First-principles data

| compound | symmetry | functional | lowest optical phonon at the zone centre (negative if imaginary) [cm⁻¹] |
|---|---|---|---|
| V2Ru5Ir | Amm2 | PET-MAD-S 1.6 (machine-learned potential) | 68.61 |